Computed values

- AgTa2Se4 in Pmc21, no. 26: r2SCAN ΔH_f -0.76 eV atom⁻¹
- ordered Ba0.875Ca0.125O2 in I4/mmm, no. 139: r2SCAN ΔH_f -2.06 eV atom⁻¹
- Y14H3O14F11 in R3: r2SCAN ΔH_f -3.84 eV atom⁻¹
- Al2Th4N3 in P-3m1: PBEsol ΔH_f -1.05 eV atom⁻¹
- La2Ti3O9 in Cm: r2SCAN ΔH_f -3.55 eV atom⁻¹
- Ga2Sb4O9 in P21, no. 4: r2SCAN+rVV10 ΔH_f -1.63 eV atom⁻¹
- Mn2Al in I4/mmm, no. 139: r2SCAN ΔH_f -0.19 eV atom⁻¹
- Hf4Ta4GeSi8As3SeS3 in P4mm, no. 99: r2SCAN ΔH_f -0.85 eV atom⁻¹